First-principles data

A (110) slab of V3Mo (Cmcm) (film thickness 9.8 Å) was studied in PBEsol, where its surface energy per unit area equals 3.10 J/m².
The (10-11) surface of TiNi6Ge6 (P6/mmm) (7.5 Å film) was studied in r2SCAN (remark: doubtful: it includes the strain energy of another functional's geometry), where its surface energy per unit area equals 1.35 J/m².
Within PBEsol, a (110) slab of MnAl4 (I4/m) (film thickness 4.4 Å) is found to have a surface energy per unit area of 1.53 J/m².
Within r2SCAN, a (10-10) slab of MoPd5 (P-62m) (film thickness 12.4 Å) is found to have a surface energy per unit area of 1.85 J/m².
A (010) slab of ScBi3O6 (P2_1/c) (film thickness 12.3 Å) was studied in LDA (remark: doubtful: it includes the strain energy of another functional's geometry), where its surface energy per unit area equals 0.64 J/m².
A (100) slab of TiFe2Co5 (I4/mmm) (film thickness 7.7 Å) was studied in PBEsol (remark: doubtful), where its surface energy per unit area equals 2.61 J/m².
Within r2SCAN, the (11-20) surface of Sc4Zn3Al (R-3m) (7.0 Å film) is found to have a surface energy per unit area of 1.43 J/m².
Within LDA, the (100) surface of CaAlSiN3 (P21) (4.9 Å film) (remark: doubtful: it includes the strain energy of another functional's geometry) is found to have a surface energy per unit area of 1.68 J/m².
The (010) surface of Na2HgF4 (C2/m) (6.8 Å film) was studied in PBEsol, where its surface energy per unit area equals 0.38 J/m².
A (10-10) slab of FeAl6Ge2 (P-62m) (film thickness 5.8 Å) was studied in WC (remark: doubtful: it includes the strain energy of another functional's geometry), where its surface energy per unit area equals 0.90 J/m².
A (100) slab of CsGaP (Immm) (film thickness 7.7 Å) was studied in PET-OMAD-S (machine-learned potential), where its surface energy per unit area equals 0.74 J/m².
A (100) slab of Pd5Au2Sb (I4/mmm) (film thickness 6.1 Å) was studied in PET-OMat-S (machine-learned potential), where its surface energy per unit area equals 1.14 J/m².
Within r2SCAN, a (110) slab of RhInBi (F-43m) (film thickness 20.5 Å) is found to have a surface energy per unit area of 0.76 J/m².
A (001) slab of YIrGa (Pnma) (film thickness 15.4 Å) was studied in HSE06 (remark: doubtful: it includes the strain energy of another functional's geometry), where its surface energy per unit area equals 1.57 J/m².
A (100) slab of B5P2AsSb2 (C2) (film thickness 3.8 Å) was studied in PET-MAD-S 1.6 (machine-learned potential), where its surface energy per unit area equals 1.63 J/m².
The (101) surface of Ta4GeSi (P4/mcc) (3.9 Å film) was studied in PBEsol, where its surface energy per unit area equals 2.46 J/m².
The (10-10) surface of Mg2ScPd2 (P-3m1) (11.7 Å film) was studied in rev-vdW-DF2 (remark: doubtful: it includes the strain energy of another functional's geometry), where its surface energy per unit area equals 1.32 J/m².
A (010) slab of MgCd4SeTe4 (Cm) (film thickness 4.5 Å) was studied in TM (remark: doubtful: it includes the strain energy of another functional's geometry), where its surface energy per unit area equals 0.29 J/m².
A (100) slab of HfAuN (I4/mmm) (film thickness 5.8 Å) was studied in PBEsol, where its surface energy per unit area equals 1.61 J/m².
The (10-10) surface of LaIr2PdAl4 (R-3m) (3.7 Å film) was studied in PET-OMAD-S (machine-learned potential), where its surface energy per unit area equals 1.66 J/m².
A (001) slab of Mg3Rh2Zn4 (C2/m) (film thickness 7.7 Å) was studied in r2SCAN+SOC (remark: doubtful: it includes the strain energy of another functional's geometry), where its surface energy per unit area equals 1.00 J/m².
Within r2SCAN, a (001) slab of B19 VPt (Pmma) (film thickness 9.5 Å) is found to have a surface energy per unit area of 2.17 J/m².
Within r2SCAN, a (100) slab of Nb5V (C2/m) (film thickness 19.4 Å) is found to have a surface energy per unit area of 2.29 J/m².
A (110) slab of Hf2CuGa (Fm-3m) (film thickness 9.2 Å) was studied in HSE06 (remark: doubtful: it includes the strain energy of another functional's geometry), where its surface energy per unit area equals 1.85 J/m².